First-principles data

At the scalar-relativistic r2SCAN level, an isolated pair of neutral Mo and Hg atoms (lowest electronic state found, spin-unrestricted) shows a 2M_S at R = 0.9 Å of 4, a 2M_S at R = 1 Å of 2, a 2M_S at R = 1.1 Å of 2, a 2M_S at R = 1.2 Å of 2, a 2M_S at R = 1.3 Å of 4 and a 2M_S at R = 1.4 Å of 4.